DFT results

Q: What does DFT-HSE06 give for ordered Sr1.5Ca0.5Cu [P4/mmm, tetragonal]?
A: The lowest optical phonon at the zone centre (negative if imaginary) is 38.75 cm⁻¹.